Vanadium at the Pt position (next to 5 S and 1 Se) in Pt4S3Se3Te2 in P1 (1/8 substitution) was studied in HSE06+D3(BJ), where its N(E) within ~0.4 eV of EF equals 0.166 states/eV per atom, its spin polarization near the Fermi level equals 0.79 %, its net spin magnetic moment per cell equals 1.995 μB and its highest spin moment of any atom equals 1.899 μB.

Within DFT (r2SCAN), a neutral Hg-on-Te antisite in KNaHgTe2 in I-4m2 (25-atom cell, from the pure elements) is found to have a formation energy of 1.25 eV.

MgK2GeS4 in I-42m was studied in SevenNet-l3i5 (machine-learned potential), where its cell volume per atom equals 25.1 Å3/atom.

The (010) surface of BaPtNiAl5 in Imm2 (14.4 Å film) was studied in SevenNet-0 (machine-learned potential), where its surface energy per unit area equals 0.78 J/m2.

Within r2SCAN+rVV10, a neutral vacant Co site (site 1 of 3) in PdCo7 in P-6m2 (supercell of 24 atoms, under cobalt-rich conditions) (remark: doubtful: it includes the strain energy of another functional's geometry) is found to have a formation energy of 2.00 eV.

melilite-type MgBa2Ge2O7 was studied in mTASK, where its calculated widest band gap in the vicinity of the Fermi level equals 6.484 eV and its calculated HOMO-LUMO gap equals 6.484 eV.

Mg substituting for Zn in Ni3ZnC in Pm-3m (1 in 8) was studied in TM, where its N(E) within ~0.4 eV of EF equals 0.635 states/eV per atom.

Within DFT (r2SCAN), a neutral vacant Se site in a sheet of VSe2H (48-atom supercell, referenced to the pure elements) is found to have a formation energy of 1.52 eV.

Within DFT (r2SCAN), Ir substituting for Zn in wurtzite ZnS in P63mc (1 in 18) is found to have a unit-cell edge length a of 3.808 angstrom, a length of lattice vector c of 6.255 angstrom, a mean dopant-site bond length (CN = 4) of 2.362 angstrom and a ΔV_atom/V_atom of 0.281 %.

Within DFT-PBEsol, Sc at the Zr position (13-fold site) in Zr3Co2Si4 in C2/m (1/9 substitution) is found to have a N(E) within ~0.4 eV of EF of 0.590 states/eV per atom.

Hf substituting for Ti (14-fold site) in Ti4Ru5Al in P4/mmm (12.5% Hf) was studied in DFT-PBEsol, where its N(E) within ~0.4 eV of EF equals 0.313 states/eV per atom.

Within DFT (r2SCAN), Pd2B (110) in Pnnm (slab thickness = 10.4 Å) is found to have a N(E) within ~0.2 eV of EF of 0.272 states/eV per atom.